Computed values

1. V_O–N pair near the orthorhombic Hf0.5Zr0.5O2(100)/amorphous SiO2 heterointerface, d = 0.7 Å from interface 1, in the o-Hf0.5Zr0.5O2 region: r²SCAN (remark: one site in one model; shallow levels aren't counted; the defect moves or rebonds away from this site; includes a wider rearrangement of the stack; a more oxidized form may be more stable; its depth differs with its charge) stable charge with the Fermi level at the VBM of orthorhombic Hf0.5Zr0.5O2 5 e